DFT results

C6N6O3 (#4), +2.25% biaxial strain in the (001) plane
functional: r²SCANh
calculated minimum direct band gap: 3.779 eV

SnSi2O6 (#21), +2.4% biaxial strain in the (001) plane, other dimensions held
functional: r²SCAN
elastic strain energy: 11.03 meV per atom
average in-plane stress (σ_xx + σ_yy)/2 (tensile > 0): 4.848 GPa

Sc2FeCo3 (R-3m), +1.6% biaxial strain in the (0001) plane
functional: HSE06
density of states within about 0.2 eV of the Fermi energy: 0.342 states/eV per atom
spin polarization around the Fermi energy: -30.08 %
largest single-site spin moment (m_max): 2.875 μB

carbon disulfide (#64), at 0.5 GPa
functional: HSE06+D3
strong-absorption onset (α = 10 μm⁻¹): 4.180 eV
optical reflectivity at a wavelength of 589 nm: 12.84 %
n at 589 nm: 2.117
k at 589 nm: 0.000
n at 193 nm: 0.210
k at 193 nm: 0.715

Zn4NiCuGa2 (#123)
functional: PET-OMat-S (machine-learned potential)
volume: 14.5 Å³/atom

C16H12N8Te2 (#2)
functional: r²SCAN+D3(BJ)-ATM
remark: doubtful
conduction-band effective mass: 5.89 m₀

Nb5Ir7 (#25), +2.4% uniaxial strain along [010]
functional: r²SCAN
unit-cell edge length a: 2.807 Å
b: 14.04 Å
lattice constant c: 4.802 Å
crystallographic density D_x: 15.88 g/cm^3
mean nearest-neighbor separation: 2.744 Å
shortest Ir nearest-neighbour distance: 2.726 Å

Pt2Au3 (I4/mmm)
functional: MACE-MPA-0 (machine-learned potential)
elastic stiffness constant C44: 45.31 GPa
Poisson's ratio (Voigt–Reuss–Hill average): 0.402
longitudinal wave velocity of the polycrystalline aggregate: 3.346 km/s
transverse elastic wave velocity in the polycrystal: 1.358 km/s
Debye temperature from elastic constants: 177.9 K

PdNb2S6 (#12), -2% uniaxial strain along [010]
functional: rVV10
volume: 19.7 Å³/atom

Mn3Fe2Co2 (#69)
functional: r²SCAN
unit-cell edge length a: 2.981 Å
b: 4.183 Å
lattice constant c: 28.72 Å
crystallographic density D_x: 7.316 g/cm^3
mean nearest-neighbor separation: 2.460 Å
shortest Co nearest-neighbour distance: 2.410 Å

Zn2HgS2Te (#119), at 6 GPa
functional: r²SCAN
conduction-band effective mass: 0.13 m₀

Mg2VO3 (#71), +2% uniaxial strain along [010]
functional: PBEsol+DMFT
largest screened d-shell local moment in the paramagnetic phase: 2.910 μB
largest instantaneous d-electron local moment: 2.984 μB

Au6In5 (#12), -4.5% uniaxial strain along [100]
functional: HSE06
volume: 21.0 Å³/atom

AlBNSb (#156)
functional: optB88-vdW
remark: doubtful: it includes the strain energy of another functional's geometry
ΔH_f: 0.06 eV atom⁻¹

Nb5Ru (#123)
functional: PBEsol
ΔH_f: -0.14 eV atom⁻¹

ScCuSSe (#12)
functional: r²SCAN
conduction-band effective mass: 0.96 m₀

CaCuO2 (Cmmm), +0.5% uniaxial strain along [001]
functional: r²SCAN
unit-cell edge length a: 5.390 Å
b: 11.01 Å
lattice constant c: 3.164 Å
crystallographic density D_x: 4.798 g/cm^3
mean nearest-neighbor separation: 2.060 Å
shortest O nearest-neighbour distance: 1.931 Å

Pt2Pb5 (#166), on the lattice of Pt2Sn5
functional: r²SCAN
mean nearest-neighbor separation: 2.806 Å
mean first-shell distance at the Pb site: 3.001 Å

Cd2Zr3O8 (C2/m), +1% biaxial strain in the (010) plane
functional: r²SCAN
conduction-band effective mass: 0.49 m₀

YCo2NiGa4 (#166), -1.5% uniaxial strain along [0001]
functional: HISS
density of states within about 0.2 eV of the Fermi energy: 0.339 states/eV per atom

Ge2S3Se, sheet
functional: r²SCAN-L
harmonic average of the effective mass of holes over crystal directions: 0.291 m₀

Ta2Sn2S7Se (P3m1)
functional: r²SCAN+rVV10
volume: 21.6 Å³/atom

InSn2 (#139)
functional: MACE-MPA-0 (machine-learned potential)
remark: doubtful: it relaxed to a cell whose proportions differ from the given one's by over 8%
ΔH_f: 0.02 eV atom⁻¹

Bi2InS4I (#12)
functional: TASK
calculated minimum direct band gap: 2.176 eV